At the r²SCAN+rVV10 level, CsCuSeS3 (P213) shows a density of 3.49 g/cm³, an energy above competing phases of 52 meV/atom and a cohesive energy of 3.31 eV/atom.
At the r2SCAN level, tetragonal iron germanide (Fe2Ge3) (P-4c2) shows a density of 7.82 g/cm³ and a cohesive energy of 4.09 eV/atom.
At the r2SCAN level, orthorhombic titanium nitride (Ti4N5) (Cmcm) shows a density of 4.94 g/cm³, a cohesive energy of 6.45 eV/atom and a states at Fermi level of 0.24 per eV per atom.
According to r2SCAN, tetragonal tantalum ruthenium carbide (Ta4RuC4) (I4/m) has a density of 13.50 g/cm³, a cohesive energy of 8.15 eV/atom and a states at Fermi level of 0.367 per eV per atom.